r2SCAN+rVV10 gives wurtzite AlN with Mg on 16.7% of the cation sites and Ti on 16.7% of the cation sites ((0001) film at +3% biaxial strain, one quasi-random Al32Mg8Ti8N48 cell) (remark: this method missed its lab check; functionals disagree widely) a thickness-mode electromechanical coupling coefficient kt² of 34.3 %.
DFT-LDA predicts that wz-AlN containing Mg and Hf at overall cation-site fractions of 25% and 25%, with both dopants limited to every other (0001) cation layer (fully relaxed Al$_{24}$Mg$_{12}$Hf$_{12}$N$_{48}$ supercell) (remark: the same calculation in r2SCAN+rVV10 missed its lab check) has a thickness-mode electromechanical coupling coefficient kt² of 21.0 %.
DFT-LDA gives Cd-substituted wurtzite ZnO (16.7% cation-site substitution) (σ = 0, single SQS configuration, Zn$_{40}$Cd$_8$O$_{48}$) (remark: not checked against measurements; the gap is narrow, which makes responses unsure) a thickness-mode electromechanical coupling coefficient kt² of 8.4 %.
HSE predicts that wurtzite AlN alloyed with Ga and La at 4.17% and 4.17% of the cation sites, respectively (σ = 0, single SQS configuration, Al$_{44}$Ga$_2$La$_2$N$_{48}$) (remark: the same calculation in r2SCAN+rVV10 missed its lab check) has a thickness-mode electromechanical coupling coefficient kt² of 6.5 %.
DFT-LDA gives wurtzite AlN with substitutional Zn on 12.5% of cations, charge-compensated by N vacancies on 4.17% of the N sublattice (σ = 0, single SQS configuration, Al$_{42}$Zn$_6$N$_{46}$) (remark: the same calculation in r2SCAN+rVV10 missed its lab check) a thickness-mode electromechanical coupling coefficient kt² of 7.9 %.
GGA-PBEsol gives wurtzite AlN with Zn on 33.3% of the cation sites and Ta on 16.7% of the cation sites (stress-free, one quasi-random Al24Zn16Ta8N48 cell) (remark: the same calculation in r2SCAN+rVV10 missed its lab check; linear only in small strains) a thickness-mode electromechanical coupling coefficient kt² of 11.8 %.
DFT-LDA gives In-substituted wurtzite Ga$_{0.75}$Sc$_{0.25}$N (2.08% cation-site substitution) (σ = 0, single SQS configuration, Ga$_{35}$Sc$_{12}$InN$_{48}$) (remark: not checked against measurements) a thickness-mode electromechanical coupling coefficient kt² of 7.4 %.
GGA-PBEsol gives Sc-substituted wurtzite AlN (8.33% cation-site substitution) ((0001) film, +2% epitaxial strain, one Al$_{44}$Sc$_4$N$_{48}$ SQS supercell) (remark: the same calculation in r2SCAN+rVV10 missed its lab check) a thickness-mode electromechanical coupling coefficient kt² of 18.2 %.
HSE predicts that wurtzite AlN alloyed with Ca and V at 4.17% and 2.08% of the cation sites, respectively (σ = 0, single SQS configuration, Al$_{45}$Ca$_2$VN$_{48}$) (remark: the same calculation in r2SCAN+rVV10 missed its lab check) has a thickness-mode electromechanical coupling coefficient kt² of 7.4 %.
DFT-LDA predicts that Lu-substituted wurtzite Al$_{0.67}$Sc$_{0.33}$N (2.08% cation-site substitution) (σ = 0, single SQS configuration, Al$_{31}$Sc$_{16}$LuN$_{48}$) (remark: the same calculation in r2SCAN+rVV10 missed its lab check) has a thickness-mode electromechanical coupling coefficient kt² of 27.4 %.
r²SCAN gives wurtzite ZnO doped with 25% Mg on the cation sites, with the dopants aligned in continuous columns along the c axis (fully relaxed Zn$_{36}$Mg$_{12}$O$_{48}$ supercell) (remark: not checked against measurements) a thickness-mode electromechanical coupling coefficient kt² of 10.3 %.
r²SCAN gives wurtzite GaN with Sc on 50% of the cation sites ((0001) film at -1% biaxial strain, one quasi-random Ga24Sc24N48 cell) (remark: not checked against measurements) a thickness-mode electromechanical coupling coefficient kt² of 15.4 %.
r²SCAN gives wurtzite AlN with Li on 4.17% of the cation sites and V on 4.17% of the cation sites (stress-free, one quasi-random Al44Li2V2N48 cell) (remark: the same calculation in r2SCAN+rVV10 missed its lab check) a thickness-mode electromechanical coupling coefficient kt² of 7.1 %.
GGA-PBEsol predicts that wurtzite AlN with In on 8.33% of the cation sites ((0001) film at -2% biaxial strain, one quasi-random Al44In4N48 cell) (remark: the same calculation in r2SCAN+rVV10 missed its lab check) has a thickness-mode electromechanical coupling coefficient kt² of 3.7 %.
r²SCAN gives wurtzite ZnO with Mg on 33.3% of the cation sites ((0001) film at 0% biaxial strain, one quasi-random Zn32Mg16O48 cell) (remark: not checked against measurements) a thickness-mode electromechanical coupling coefficient kt² of 11.8 %.
r2SCAN+rVV10 gives cation-deficient wurtzite Al$_{0.75}$Sc$_{0.25}$N with 2.08% of cation sites vacant to compensate Hf on 6.25% of cation sites ((0001) film, -1% epitaxial strain, one Al$_{32}$Sc$_{12}$Hf$_3$N$_{48}$ SQS supercell) (remark: this method missed its lab check) a thickness-mode electromechanical coupling coefficient kt² of 17.7 %.
DFT-LDA gives selenium-substituted ZnO in the wurtzite structure at an anion-site concentration of 8.33% (fully relaxed Zn$_{48}$O$_{44}$Se$_4$ supercell) (remark: not checked against measurements) a thickness-mode electromechanical coupling coefficient kt² of 6.8 %.
HSE predicts that wurtzite AlN alloyed with B and Y at 16.7% and 16.7% of the cation sites, respectively (σ = 0, single SQS configuration, Al$_{32}$B$_8$Y$_8$N$_{48}$) (remark: the same calculation in r2SCAN+rVV10 missed its lab check) has a thickness-mode electromechanical coupling coefficient kt² of 9.7 %.
GGA-PBEsol predicts that wurtzite AlN alloyed with Sr and Zr at 12.5% and 12.5% of the cation sites, respectively (σ = 0, single SQS configuration, Al$_{36}$Sr$_6$Zr$_6$N$_{48}$) (remark: the same calculation in r2SCAN+rVV10 missed its lab check) has a thickness-mode electromechanical coupling coefficient kt² of 7.5 %.
HSE predicts that Sr-substituted wurtzite ZnO (8.33% cation-site substitution) (σ = 0, single SQS configuration, Zn$_{44}$Sr$_4$O$_{48}$) (remark: not checked against measurements) has a thickness-mode electromechanical coupling coefficient kt² of 8.6 %.
GGA-PBEsol predicts that wurtzite AlN with Mg on 8.33% of the cation sites and Si on 8.33% of the cation sites (stress-free, one quasi-random Al40Mg4Si4N48 cell) (remark: the same calculation in r2SCAN+rVV10 missed its lab check) has a thickness-mode electromechanical coupling coefficient kt² of 7.7 %.
HSE gives wurtzite BeO with Mg on 41.7% of the cation sites (stress-free, one quasi-random Be28Mg20O48 cell) (remark: not checked against measurements) a thickness-mode electromechanical coupling coefficient kt² of 18.7 %.
DFT-LDA predicts that wurtzite GaN alloyed with Sr and Sn at 12.5% and 12.5% of the cation sites, respectively (σ = 0, single SQS configuration, Ga$_{36}$Sr$_6$Sn$_6$N$_{48}$) (remark: not checked against measurements; the gap is narrow, which makes responses unsure) has a thickness-mode electromechanical coupling coefficient kt² of 2.1 %.
r2SCAN+rVV10 predicts that Mg-substituted wurtzite BeO (8.33% cation-site substitution) (σ = 0, single SQS configuration, Be$_{44}$Mg$_4$O$_{48}$) (remark: not checked against measurements) has a thickness-mode electromechanical coupling coefficient kt² of 1.7 %.
DFT-LDA predicts that wurtzite GaN alloyed with Zn and Ti at 8.33% and 8.33% of the cation sites, respectively ((0001) film, 0% epitaxial strain, one Ga$_{40}$Zn$_4$Ti$_4$N$_{48}$ SQS supercell) (remark: not checked against measurements) has a thickness-mode electromechanical coupling coefficient kt² of 2.2 %.
DFT-LDA predicts that wurtzite AlN with In on 33.3% of the cation sites ((0001) film at +1% biaxial strain, one quasi-random Al32In16N48 cell) (remark: the same calculation in r2SCAN+rVV10 missed its lab check) has a thickness-mode electromechanical coupling coefficient kt² of 7.2 %.
HSE gives In-substituted wurtzite Al$_{0.75}$Sc$_{0.25}$N (4.17% cation-site substitution) (σ = 0, single SQS configuration, Al$_{34}$Sc$_{12}$In$_2$N$_{48}$) (remark: the same calculation in r2SCAN+rVV10 missed its lab check) a thickness-mode electromechanical coupling coefficient kt² of 14.6 %.
r²SCAN predicts that Be-substituted wurtzite ZnO (25% cation-site substitution) ((0001) film, -1% epitaxial strain, one Zn$_{36}$Be$_{12}$O$_{48}$ SQS supercell) (remark: not checked against measurements) has a thickness-mode electromechanical coupling coefficient kt² of 1.8 %.
DFT-LDA gives wurtzite AlN with Ca on 8.33% of the cation sites and Ti on 8.33% of the cation sites ((0001) film at 0% biaxial strain, one quasi-random Al40Ca4Ti4N48 cell) (remark: the same calculation in r2SCAN+rVV10 missed its lab check) a thickness-mode electromechanical coupling coefficient kt² of 10.5 %.
HSE gives wurtzite ZnO alloyed with Li and Sc at 4.17% and 4.17% of the cation sites, respectively (σ = 0, single SQS configuration, Zn$_{44}$Li$_2$Sc$_2$O$_{48}$) (remark: not checked against measurements) a thickness-mode electromechanical coupling coefficient kt² of 8.5 %.
r2SCAN+rVV10 predicts that In-substituted wurtzite Al$_{0.83}$Sc$_{0.17}$N (8.33% cation-site substitution) (σ = 0, single SQS configuration, Al$_{36}$Sc$_8$In$_4$N$_{48}$) (remark: this method missed its lab check) has a thickness-mode electromechanical coupling coefficient kt² of 10.8 %.
DFT-LDA predicts that wurtzite GaN ((0001) film at 0% biaxial strain) (remark: not checked against measurements) has a thickness-mode electromechanical coupling coefficient kt² of 1.7 %.